Within HSE06-D3(BJ)//r2SCAN+rVV10, the ligand transfer F* + AlCl(CH3)2 → CH3* + AlFCl(CH3), which hands CH3 to a top Si atom (originally bonded to 3 O and 1 F) on a-SiO2 surface, F surface density 4.1 nm⁻² (1.45 nm² surface cell) (remark: r2SCAN+rVV10 missed its lab check on barriers; a higher saddle may lie on the way; one patch of a glass that a learned potential made) is found to have a ΔE‡ relative to the adsorbed state of 1.30 eV, a transition state energy with respect to the separated reactants of 0.48 eV, a reverse activation energy from the adsorbed products of 1.73 eV and an Ea,overall (largest rise from any state to a later one, incl. desorption) of 1.30 eV.
The etch step (*Si)SiCl3 + Cl(g) → *Si• + SiCl4(g) (Cl• breaking the last Si-Si back bond; once the site has reacted with 2 HCl) on Si(100) 2×1 with both atoms of every dimer bearing one H (1.18 nm² surface cell) was studied in rev-vdW-DF2//r2SCAN+rVV10 (remark: r2SCAN+rVV10 missed its lab check on barriers; a barrierless path may exist; its electronic state is in doubt; semilocal DFT tends to lower or remove radicals' barriers; the saddle covers only a later part of the step), where its transition-state energy relative to the initial state of the path equals 0.15 eV and its Ea,overall (largest rise from any state to a later one, incl. desorption) equals 0.36 eV.
The reaction C3H7O* + H* → iPrOH at a full inhibitor layer of isopropanol (bound by iPrOH + OH* → C3H7O* + H2O; 5.0 per nm²) on amorphous HfO2 with 6.7 OH per nm² (1.19 nm² cell) was studied in ωB97M-V//r2SCAN+rVV10 (remark: r2SCAN+rVV10 missed its lab check on layers' densities and losses; one patch of a glass that a learned potential made), where its activation energy (E_act) equals 0.63 eV, its energy change of reaction, with the products still adsorbed equals 0.15 eV, its reaction energy including product desorption equals 1.26 eV and its ΔE_des (gaseous product) equals 1.11 eV.
The reaction NH3(g) → NH2* + H* (dissociative adsorption) at neighbouring atoms of two dimers in one row (bare Ge and bare Ge) on clean Si(001)-(2×1) (2.36 nm² surface cell) was studied in rev-vdW-DF2//r2SCAN+rVV10 (remark: r2SCAN+rVV10 missed its lab check on barriers; a state with two lone dangling bonds may have a lower, spin-polarized form; the adsorbed state is at another site), where its transition-state energy relative to the adsorbed state equals 1.60 eV.
Within HSE06-D3(BJ)//r2SCAN+rVV10, the etch step (*N)2SiF2 + H2O(g) → (*N)SiF2(OH) + *NH (H2O breaking the Si-N back bond; once the site has reacted with 1 HF; the site also has a dative bond to *NH2) on β-phase Si3N4 (0001) surface functionalized with OH at 6.0 groups/nm² and NH at 6.0 groups/nm² (1.50 nm² surface cell) (remark: r2SCAN+rVV10 missed its lab check on barriers; the surface is metastable, as it has a lower form) is found to have an intrinsic activation barrier (referenced to the adsorbed reactants) of 1.14 eV, a TS energy relative to isolated reactants of 0.36 eV and a reverse activation energy from an intermediate of 0.37 eV.
Within rev-vdW-DF2//r2SCAN+rVV10, the reaction butanal → butanal* (bound by its C and its O) on amorphous WO3 with 4.1 OH per nm² (a model of tungsten's native oxide) (1.46 nm² cell) (remark: r2SCAN+rVV10 missed its lab check on barriers; a higher saddle may lie on the way; an unconfirmed saddle; one patch of a glass that a learned potential made) is found to have a ΔE‡ (from the adsorbed state) of 1.00 eV and an ETS relative to the separated reactants of 0.01 eV.
The etch step *TiBr + HBr(g) → *TiBr-Br + H (on 1 O) (HBr splitting its H-Br bond; once the site has reacted with 1 HBr) on bare rutile-phase TiO2(110) slab (1.15 nm² surface cell) was studied in RPBE//r2SCAN+rVV10 (remark: not checked against measurements; a barrierless path may exist; a higher saddle may lie on the way; a lower path may exist; sensitive to the slab's thickness; the saddle covers only a later part of the step), where its ΔE‡ relative to the adsorbed state equals 0.21 eV, its transition state energy with respect to the separated reactants equals 0.46 eV and its largest cumulative energy rise between any state and a later one on the reaction pathway equals 0.46 eV.
Within rev-vdW-DF2//r2SCAN+rVV10, the reaction C10H23OSi* + H* → C10H24OSi at a full inhibitor layer of (dimethylamino)dimethyl(octyl)silane (bound by SiMe2(nOct)(NMe2) + H* → SiC10H23* + C2H7N; 2.7 per nm²) on amorphous Al2O3 with 7.2 OH/nm² (1.11 nm² supercell) (remark: r2SCAN+rVV10 missed its lab check on layers' densities and losses; crowded by its periodic images; one patch of a glass that a learned potential made; the slab has a lower form) is found to have an activation energy (E_act) of 0.32 eV.